compound & symmetry & case & functional & remark & result \\
\hline
Ti4FeCo3 & I4/mmm & I4/mmm order with 42% unlike pairs & DFT-r2SCAN & - & total magnetic moment per atom 0.35 μB per atom \\
Y3PS2 & C2/c & - & DFT-r2SCAN & - & crystal density 4.610 g/cc; average distance from each atom to its closest neighbor 2.764 angstrom; a 6.833 angstrom; cell parameter along the b axis 11.84 angstrom; lattice parameter c 6.837 angstrom; β angle of the conventional unit cell 109.5 degrees \\
Nb3Ni2 & P63/mmc & +1.12% shear strain between [11-20] and [0001] & DFT-r2SCAN & - & calculated VBM–CBM gap 0.00 eV \\
Sc4LaZn & Pmma & - & PET-OMAD-S (machine-learned potential) & - & bulk modulus B 45 GPa \\
Ag3Cu & Pmmn & - & EAM (force field) & without LO-TO splitting & maximum zone-center phonon frequency (no LO-TO splitting) 181 cm⁻¹ \\
InAl3N2As2 & Cm & at a pressure of 6 GPa & DFT (LDA) & - & density of states N(E) averaged over approximately EF ± 0.2 eV 0.056 states/eV per atom \\
NaZnPbSb & F-43m & - & DFT-PBEsol & - & lowest zone-center optical phonon frequency (negative if imaginary) 66.50 cm⁻¹ \\
Hf3Cu & Pm-3m & - & DFT-r2SCAN & doubtful & density of states N(E) averaged over approximately EF ± 0.2 eV 1.359 states/eV per atom; mean carrier speed at the Fermi energy 2.307 10⁵ m/s \\